Computed values

With MEAM (force field), we obtain for magnesium (space group R-3m, no. 166) a Voigt–Reuss–Hill shear modulus of 18.75 GPa, a Young's modulus (Voigt–Reuss–Hill average) of 48.11 GPa, a stiffness matrix element C11 of 63.50 GPa, a stiffness matrix element C12 of 26.11 GPa, a stiffness matrix element C13 of 20.85 GPa and a stiffness matrix element C33 of 69.87 GPa. Experimentally, Mg (P63/mmc) has a shear modulus of 16.6 GPa (300 K). Experimentally, Mg (hexagonal, P63/mmc) has a Young's modulus of 44.7 GPa (298 K).
With EAM (force field), we obtain for Ni2CoFe3 (space group C2/m, no. 12) a Voigt–Reuss–Hill shear modulus of 48.00 GPa, a Young's modulus (Voigt–Reuss–Hill average) of 129.2 GPa, a ν_VRH of 0.346, a longitudinal sound velocity vl (polycrystalline) of 4.929 km s⁻¹, a shear sound speed (polycrystalline) of 2.394 km s⁻¹ and a Debye temperature from elastic wave velocities of 356.2 K.
Calculations on cubic cesium lead fluoride with PET-OMAD-S+D3(BJ) (machine-learned potential) yield a Voigt–Reuss–Hill shear modulus of 17.36 GPa, a Young's modulus (Voigt–Reuss–Hill average) of 46.26 GPa, a stiffness matrix element C11 of 98.72 GPa, a stiffness matrix element C12 of 19.69 GPa, a stiffness matrix element C44 of 9.26 GPa and a ν_VRH of 0.333.
Calculations on Fe2AsI (space group P-6m2, no. 187) with PET-OMat-S (machine-learned potential) yield a Voigt–Reuss–Hill shear modulus of 16.48 GPa, a Young's modulus (Voigt–Reuss–Hill average) of 44.05 GPa, a stiffness matrix element C11 of 94.11 GPa, a stiffness matrix element C12 of 43.55 GPa, a stiffness matrix element C13 of 13.24 GPa and a stiffness matrix element C33 of 83.07 GPa.